Calculated properties

We ran r²SCAN on the point defect N$_{\mathrm{S}}$ in tungstenite (WS$_{2}$) (space group P6$_{3}$/mmc) (2H polytype, at the measured lattice, charge -1, C3v symmetry, local vibrational mode: the 2nd highest of 3, 2-fold degenerate) and found that its harmonic vibrational frequency is 585 cm-1, its harmonic frequency from the reduced set of displacements used to compare functionals is 588 cm-1 and its harmonic LVM frequency (defect nitrogen as ¹⁵N instead of ¹⁴N) is 566 cm-1.
We ran r2SCAN with a full core hole on an O atom (neighbours Ga at 1.89 Å (which has 4 O), Zn at 2.07 Å (5 O), Zn at 2.09 Å (4 O), In at 2.20 Å (6 O)) in amorphous indium gallium zinc oxide with an atomic ratio of In:Ga:Zn = 2:1:3 (defect-free, quenched sample 5, 1 eV broadening, energy scale calibrated to ZnO's measured peak) (remark: such values missed their lab check; a learned potential made the glass) and found that its O K-edge XANES onset energy at σ = 0.25 Mb is 532.41 eV, its center of mass of the O K-edge XAS spectrum between 528 and 548 eV is 538.63 eV, its O K-edge XANES peak energy (peak 1 of 2) is 534.2 eV and its O K-edge XAS peak position (peak 2 of 2) is 537.6 eV.
We ran r2SCAN+rVV10 on P-for-Si substitution at the commensurate interface of tetragonal MoSi$_{2}$(110) with two-layer graphene (substituting on the most open Si site, one solute atom per 0.71 nm², matched at 4:13 surface cells, rotated by 13.9°, graphene strained by 2.1% and 1.8%) (remark: not checked against measurements; an idealized interface, with no sites tried inside the graphene) and found that its E$_{seg}$ relative to a substitutional site in bulk MoSi$_{2}$ (negative if bound) is -0.37 eV.
We ran LDA on Gd-substituted Pbca Hf$_{0.5}$Zr$_{0.5}$O$_{2}$ (antipolar orthorhombic), Gd/(all cations) = 6.25%, compensating O vacancy site fraction = 1.56% (clamped to the polar phase's (001) plane at +2% biaxial strain, in its own lowest orientation, one quasi-random Hf15Zr15Gd2O63 cell) (remark: not checked against measurements) and found that its energy relative to the polar orthorhombic Pca2_1 film is -22.9 meV per formula unit.
We ran r²SCAN on interstitial H in amorphous In-Ga-Mg oxide (In:Ga:Mg = 1:1:1) (charge -1, as a hydroxyl whose O is bonded to In at 2.14 Å, Mg at 2.24 Å, Mg at 2.42 Å, with the next O 1.83 Å from H) (remark: a learned potential made the glass; this method's wavenumbers just missed their lab check) and found that its harmonic ν(O-H) is 3307 cm-1, its O–H bond distance is 0.986 Å and its Bader atomic charge of H is 0.60 e.
We ran rev-vdW-DF2 on CH$_{3}$ ligand loss (Al(Me-amd)(CH$_{3}$)* → Al(Me-amd)* + CH$_{3}$*) on RuAl(110) with mixed Al/Ru termination (Me-amd: N,N'-dimethylacetamidinate) (remark: this method missed its lab check) and found that its activation barrier relative to the adsorbed reactant is 0.11 eV.
We ran ωB97M-V/C-PCM//B3LYP-D4 on Ge–Ge oxidation by H$_{2}$O$_{2}$(aq) in the GeH(GeH$_{3}$)$_{2}$-GeH$_{3}$ cluster model of Ge (3 further explicit waters, etchant at 1 mol/L, one-step oxidation) (remark: this method missed its lab check) and found that its Gibbs free energy of activation from the separated reactants, 2 × Ge–O formed, Ge–Ge and O–O broken, T = 25 °C is 177.6 kJ mol⁻¹.
When an extra Co atom in amorphous SiO2 with one OH group to six Si (charge +2, Fermi level at mid-gap, mean over cells' lowest sites) is calculated with HSE06 on r2SCAN geometries (remark: not checked against measurements; the glass is a bond-switching model), the solution energy with a gas-phase Co atom as reference is -1.88 eV.
When the gas-phase reaction [ZnCl(OMe)]2 → 2 ZnCl(OMe) is calculated with a collision-limit estimate on r2SCAN-D4//PBE0-D3(BJ) (remark: not checked against measurements), the upper bound on log10(k∞/s⁻¹) at 200 °C is -1.5 and the upper bound on log10(k∞/s⁻¹) at 300 °C is 2.1.
We ran ωB97M-V//r2SCAN+rVV10 on the reaction Ga(CH3)3(g) → Ga(CH3)2* + CH3* (dissociative adsorption; Ga(CH3)2 goes to the As atom and CH3 to the In atom) at two bonded surface atoms (bare In and bare As) on clean GaAs(110) (1.35 nm² cell) (remark: not checked against measurements) and found that its reaction energy relative to the separated reactants is -1.26 eV.
We ran r2SCAN+rVV10 on the band of the bend of SiH bonded to three Si (8 modes per cell) at the reacting site after the step GaCl3(g) → GaCl2* + Cl* (at two bonded surface atoms (bare Si and bare Si)) on Si(110) with adsorbed H covering the rest of the surface (1.3 nm² cell) (remark: the product may have lower forms) and found that its mean harmonic wavenumber weighted by IR intensity is 627 cm-1 and its harmonic vibrational frequency upon H-to-D isotopic substitution is 470 cm-1.
When MoO2(acac)2 adsorbed on Mo(110) precovered with 5.7 CH3 per nm² (1.75 nm² cell, acac: acetylacetonate) is calculated with rev-vdW-DF2, the shortest molybdenum-molybdenum bond from adsorbate to surface is 2.61 Å, the nearest surface Mo distance from adsorbate C is 2.24 Å, the nearest surface Mo distance from adsorbate H is 2.14 Å, the nearest surface Mo distance from adsorbate O is 2.05 Å, the maximum C–C bond distance in the adsorbate is 1.54 Å and the longest Mo-O bond length in the adsorbate is 2.22 Å.
We ran r2SCAN+rVV10//rev-vdW-DF2 on CC(O)CHC(O)O* → OC(O)CHCO* + C* on Pt(111) (remark: the same calculation in rev-vdW-DF2 missed its lab check) and found that its activation barrier relative to the adsorbed reactant is 0.75 eV.
When O diffusion along the coincidence interface of Ir(111) with β-Si3N4(0001) (matched at 25:3 surface cells, rotated by 30°, Si3N4 strained by 3.2% and 3.2%) is calculated with r²SCAN (remark: this method missed its lab check; an idealized interface; metastable, as the host can rebuild around the defect; some host atoms leave their sites in the lowest form), the Arrhenius activation energy for diffusion along [$\bar{1}$01], including any point-defect formation term is 2.87 eV, the Arrhenius activation energy for diffusion along [1$\bar{2}$1], including any point-defect formation term is 2.87 eV, the activation energy in the easiest direction minus the bulk value is 0.00 eV and the minimum Q$_{gb}$ plus segregation energy, relative to lattice diffusion is -3.92 eV.
When a Mo atom (bonded to 2 O and 2 Cl, and to O of the surface) of intact adsorbed MoO2Cl2 on (111) facet of MgO, hydroxylated to 13.1 bridging OH per nm² (coverage 1.09 per nm²) is calculated with r2SCAN on r2SCAN+rVV10 geometries (remark: a bond of the surface opens), the net Bader charge of the molybdenum atom in the ground state is 2.54 e.
When the recoil ejection of F from the surface of fluorinated anatase TiO2(101), with 5.2 terminal F and 5.2 bridging F per nm² (kick along the outward normal to the F atom, which has 1 F-Ti bond to the surface and is outermost, 1.16 nm² cell at 0 K, one trajectory after a recoil of 6.392 eV) is calculated with r2SCAN molecular dynamics, the fluorine height increase Δh at 7.02 fs is 0.53 Å, the fluorine height increase Δh at 15.72 fs is 1.06 Å, the fluorine height increase Δh at 27.25 fs is 1.58 Å, the fluorine height increase Δh at 39.7 fs is 2.02 Å and the fluorine height increase Δh at 57.43 fs is 2.53 Å.
When the reaction SiH2Cl2* → SiH2Cl* + Cl* on Ru/Si-terminated CsCl-type RuSi(110) precovered with 6.2 CO per nm² (0.97 nm² cell) is calculated with rev-vdW-DF2 (remark: this method missed its lab check on clean surfaces' barriers), the activation barrier relative to the adsorbed reactant is 0.94 eV, the saddle-point energy with respect to the gaseous reactant is -0.19 eV and the coverage-induced shift of the transition-state energy from its clean-surface value, both relative to the gas phase is 0.56 eV.
We ran HISS on vacant O site near the boundary between non-crystalline La$_{2}$O$_{3}$ and non-crystalline SiO$_{2}$ (5.8 Å into the amorphous La2O3 from interface 2, at a site bonded to 3 La) (remark: one site in one model; the glass itself may hold the carrier; a lower structure may be missing; the same calculation in HSE06 missed its lab check) and found that its thermodynamic charge-state transition energy (+2/+1) measured from the valence band top of amorphous La$_{2}$O$_{3}$ is 4.41 eV.
We ran r²SCAN on V-substituted InGaZnO$_{4}$ (R3m, 11.1% of the Ga sublattice, 1.4×10²¹ cm⁻³) (crystal with Ga and Zn in separate layers, periodic array of neutral dopants, at the undoped r2SCAN lattice, site symmetry m, no spin-orbit coupling) (remark: not checked against measurements; another form is close in energy, and other methods may prefer it) and found that its calculated bandgap shift upon doping, measured between the host-like band edges is 0.084 eV.
When the gas-phase protolysis AlFI2 + HI → AlI3 + HF is calculated with ωB97X-D3(BJ), the d(Al-F) for the reacting bond of reactant 1 is 1.64 Å, the Al-F Mayer BO (reacting bond, reactant 1) is 1.14, the Hirshfeld atomic charge on aluminum in reactant 1 is 0.50 e, the H–I bond length (reacting bond, second reactant) is 1.61 Å and the Mayer bond order (MBO) of the reactive H–I bond in the second reactant is 0.99.
We ran LDA on r2SCAN+rVV10 geometries on a shorted capacitor of tetragonal (P4mm) PbZr0.5Ti0.5O3 (001) between Ni-ended NiAl(001) electrodes (17 cation planes thick, ending in (Zr,Ti)O2, ordered alloy, CsCl-type NiAl strained to fit the film, abrupt single-domain model) (remark: the same calculation in HSE06 missed its lab check; carriers spilled into the film in r2SCAN+rVV10, so barriers and fields reflect a pinned band edge, not the interface) and found that its electron SBH at the interface on the tail side of the polarization vector is 1.03 eV, its n-type Schottky barrier with polarisation pointing towards the interface is -0.19 eV, its hole Schottky barrier height with polarization pointing away from the interface is 1.33 eV and its p-type SBH (polarization into the interface) is 2.55 eV.
We ran r2SCAN+rVV10 on SnSSe on ZrSe$_{2}$ with the S plane at the interface (S-Sn-Se upward), midway between AbC AcB and AbC BaC stacking (sites lettered from the bottom, anions in capitals, strained to a common lattice) (remark: not checked against measurements) and found that its total energy relative to the AbC AcB stacking is 20.53 meV per unit cell, its van der Waals gap (distance between facing atomic planes) is 3.191 Å and its dipole potential step (upper vacuum relative to lower vacuum) is 288.2 mV.
We ran ωB97M-V/SMD//B3LYP-D4 on the fourth transition state in the aqueous cleavage of the Si-O bond of SiF2-O in the ring SiF2O(SiH2O) (a cluster model of strained SiO2) by H3PO4 (3 further explicit waters, etchant at 1 mol/L, associative path; at this point: H transfer) and found that its WBI of the Si–O bond to the leaving group is 0.45, its IAO charge on the central Si atom is 1.92 e and its net atomic charge of the leaving O from IAO population analysis is -0.93 e.
We ran DD-r2SCAN on the Va$_{\mathrm{Si}}$–Ti$_{\mathrm{Si}}$ complex in 4H-SiC (space group P6$_{3}$mc) (on the hexagonal site of Si and the quasi-cubic site of Si, net spin 2 μB at charge -2 and 1 μB at charge -3) (remark: such values missed their lab check) and found that its PL band width W(0 K) for hole capture by the -3 state is 0.38 eV.